r2SCAN run on monoclinic ZnIn6SiN8 in No. 6 finished: calculated minimum direct band gap = 0.370 eV
revTPSS run on ordered GaSe0.5S0.5, 2D sheet, ε = +2% along the shortest lattice translation, zero transverse strain finished: calculated minimum direct band gap = 2.081 eV